formula  system  functional  remark  result
I-covered CoSi$_2$(111), Si-Co-Si trilayer terminated (0.9 I per nm², starting from the bare surface)  lateral cell area of 1.10 nm²  r2SCAN+rVV10  from a provisional projection  ⟨ICOHP⟩ of intact Co–Si back bonds, before modification, surface Co sites taking up 1 added I -2.06 eV; post-modification mean ICOHP of surviving back bonds to Si at surface Co bonded to 1 added I -1.84 eV
I-covered Si(100) at 6.8 I atoms/nm², starting from the clean p(2×2) buckled-dimer surface  lateral cell area of 1.18 nm²  r2SCAN+rVV10  from a provisional projection  initial-state average ICOHP of the back bonds to Si left unbroken, for surface Si that gains 1 added I neighbors -5.59 eV; average back-bond ICOHP to Si after surface modification (unbroken bonds, surface Si with 1 added I) -5.26 eV